Computed values

## Sr2CuO2F2 (I4/mmm, #139)
r²SCAN+rVV10 results
density of states within about 0.2 eV of the Fermi level: 0.102 states/eV per atom

## ZrPdIn5 (P4/mmm, #123)
HSE06 results
remark: doubtful: it includes the strain energy of another functional's geometry
energy of formation: -0.37 eV/atom